Compound	Case	Method	Remark	Result
near-interface H interstitial in GeO2/Ge(001)	0.3 Å deep in the amorphous GeO2 measured from interface #2, number of bonds: 1 to O for charge +1 e, 1 to Ge for charge -1 e	TASK	one site in one model; a metastable level in HSE06; its rebonding leaves an atom further out short of a bond; the same calculation in HSE06 missed its lab check	Fermi energy relative to the Ge VBM at which charge states 0 and -1 are equally stable 0.36 eV
near-interface H interstitial in HfO2/Ge(001)	0.4 Å into the Ge from interface 2, the lower (001) face of Ge against HfO2, bonded to 1 O at charge +1, bonded to 1 O at charge -1	TASK	one site in one model; one charge is only metastable; includes a wider rearrangement of the stack; its rebonding leaves an atom further out short of a bond; the H stays a proton, with its electrons on the stack's own atoms; its depth differs with its charge; the same calculation in HSE06 missed its lab check	Fermi energy relative to the Ge VBM at which charge states 0 and -1 are equally stable -1.13 eV
single Ge vacancy in the near-interface region of Al2O3 on (001)-oriented Ge	Al2O3/Ge(001) interface 1 at the upper face of the Ge, 7.6 Å deep in Ge, site with Ge coordination number 4	TASK	one site in one model; a nearby site is lower; a lower state of another sort isn't counted; not converged with the cell's size; the same calculation in HSE06 missed its lab check	Fermi energy relative to the Ge VBM at which charge states -2 and -3 are equally stable 0.59 eV